Calculated properties

SevenNet-0 (machine-learned potential) gives the (010) surface of Pt3NiSi4 [P21/m] (7.1 Å film) a surface formation energy of 0.93 J/m2.
r2SCAN meta-GGA predicts that the (010) surface plane of orthorhombic ordered TaW0.5Mo0.5 [No. 71] (9.2 Å film) (remark: doubtful: it includes the strain energy of another functional's geometry) has a surface formation energy of 2.75 J/m2.
SevenNet-l3i5 (machine-learned potential) gives the (11-20) surface of CoAg [R-3m] (5.3 Å film) a surface formation energy of 1.28 J/m2.
DFT (PBE) predicts that the (11-20) surface of Al2CO [P-6m2] (6.9 Å film) has a surface formation energy of 1.16 J/m2.
DFT (PBEsol) gives the (010) surface plane of monoclinic ordered In0.25Ga0.75P [No. 8] (9.8 Å film) a surface formation energy of 0.80 J/m2.
rSCAN predicts that the (11-20) surface plane of trigonal Co2NiSiGe [No. 156] (3.8 Å film) (remark: doubtful: it includes the strain energy of another functional's geometry) has a surface formation energy of 1.77 J/m2.
DFT (PBE) predicts that the (010) surface plane of orthorhombic TaTiGe2 [No. 38] (6.1 Å film) has a surface formation energy of 1.59 J/m2.
PET-MAD-S 1.6 (machine-learned potential) predicts that the (110) surface plane of fluorite-type Al2Pt (16.8 Å film) has a surface formation energy of 1.43 J/m2.
DFT (PBE) gives the (001) surface plane of orthorhombic CoWB [No. 62] (9.8 Å film) (remark: doubtful: it includes the strain energy of another functional's geometry) a surface formation energy of 4.03 J/m2.
DFT (PBEsol) gives the (110) surface plane of CsCl-type RhFe (12.6 Å film) a surface formation energy of 2.27 J/m2.
PET-OMat-S (machine-learned potential) gives the (110) surface plane of rock-salt ZnO (10.7 Å film) a surface formation energy of 1.38 J/m2.
SevenNet-l3i5 (machine-learned potential) predicts that the (0001) surface of Fe4Co [R-3m] (12.3 Å film) has a surface formation energy of 2.29 J/m2.
r2SCAN+rVV10 predicts that the (110) surface plane of zircon-type YPO4 (7.3 Å film) has a surface formation energy of 1.24 J/m2.
DFT (PBE) gives the (11-20) surface plane of trigonal SnGe2S3 [No. 156] (3.8 Å film) (remark: doubtful: it includes the strain energy of another functional's geometry) a surface formation energy of 0.04 J/m2.
DFT (PBE) predicts that the (10-11) surface plane of rhombohedral GeSb2Te4 (11.2 Å film) has a surface formation energy of 0.23 J/m2.
PET-OMAD-S (machine-learned potential) predicts that the (010) surface of Ta2NbP3 [Amm2] (4.9 Å film) (remark: doubtful: the cell's symmetry or starting geometry may have kept it from a lower structure) has a surface formation energy of 2.39 J/m2.
MACE-MPA-0+D3(BJ) (machine-learned potential) predicts that the (11-20) surface of NaBiS2 [R-3m] (4.0 Å film) has a surface formation energy of 0.51 J/m2.
PET-OMAD-S (machine-learned potential) gives the (11-20) surface of LiGaSe2 [R3m] (6.1 Å film) a surface formation energy of 0.31 J/m2.
DFT-LDA gives the (110) surface plane of cubic CdSe [No. 225] (8.0 Å film) a surface formation energy of 0.63 J/m2.
PET-MAD-S 1.6 (machine-learned potential) predicts that the (0001) surface plane of phenacite-type Ge3N4 (7.8 Å film) has a surface formation energy of 2.27 J/m2.
DFT (PBEsol) gives the (0001) surface plane of hexagonal CrSr3N3 [No. 176] (10.5 Å film) (remark: doubtful: it includes the strain energy of another functional's geometry) a surface formation energy of 0.71 J/m2.
DFT (PBE) predicts that the (11-20) surface plane of rhombohedral BaHfSbBi [No. 160] (8.8 Å film) has a surface formation energy of 0.56 J/m2.
SevenNet-0 (machine-learned potential) predicts that the (111) surface plane of cubic Fe3Si [No. 221] (8.3 Å film) has a surface formation energy of 1.47 J/m2.
PET-MAD-S 1.6 (machine-learned potential) predicts that the (0001) surface plane of hexagonal Zn3Sc [No. 194] (6.6 Å film) has a surface formation energy of 1.33 J/m2.
MS2 predicts that the (10-10) surface of Ag2F [P-3m1] (12.5 Å film) (remark: doubtful: it includes the strain energy of another functional's geometry) has a surface formation energy of 0.75 J/m2.
WC gives the (001) surface plane of rock-salt PbTe [No. 225] (12.9 Å film) (remark: doubtful: it includes the strain energy of another functional's geometry) a surface formation energy of 0.24 J/m2.
PET-OMAD-S (machine-learned potential) predicts that the (100) surface plane of monoclinic ordered Ga0.5Al0.5 [No. 12] (9.5 Å film) has a surface formation energy of 0.68 J/m2.
PET-OMAD-S (machine-learned potential) gives the (001) surface of rock-salt RbCl [Fm-3m] (13.1 Å film) a surface formation energy of 0.11 J/m2.
DFT (PBEsol) predicts that the (010) surface plane of orthorhombic W3Ge2Si4 [No. 42] (13.8 Å film) has a surface formation energy of 2.19 J/m2.
PET-OMat-S (machine-learned potential) gives the (001) surface plane of MnP-type SnPd (12.6 Å film) a surface formation energy of 0.77 J/m2.
r2SCAN meta-GGA predicts that the (001) surface plane of FeSi-type GaPt (5.0 Å film) has a surface formation energy of 1.12 J/m2.
MACE-MPA-0 (machine-learned potential) gives the (001) surface plane of Pt2Mo-type Ni2V (11.4 Å film) a surface formation energy of 2.64 J/m2.